Within DD-r²SCANH with spin-orbit coupling, LiCdBSe<sub>3</sub> (Cc, #9) is found to have a calculated band gap of 3.8 eV.